Simulation summary

Ta-doped Zn2SnO4 (P4122), 6.25% Ta_Zn, 1.5×10²¹ cm⁻³, ordered neutral dopants, site CN = 6 (O neighbors), undoped-host lattice (r2SCAN), site sym. 1, w/o SOC
functional: r²SCAN
remark: not checked against measurements; its carriers are neither clearly free nor bound
average energy of the next-to-lowest majority-spin Ta d band within the conduction band, from the valence band edge: 4.79 eV
lowest energy of the second-lowest majority-spin Ta d-like level lying in the conduction band, measured from the valence-band maximum: 4.33 eV
E_top of the second-lowest majority-spin Ta d conduction-band level − E_VBM: 5.43 eV
occupation of the second-lowest majority-spin Ta d level in the CB: 0.0 %
Ta site projection of the second-lowest spin-majority Ta d-derived conduction-band state: 48 %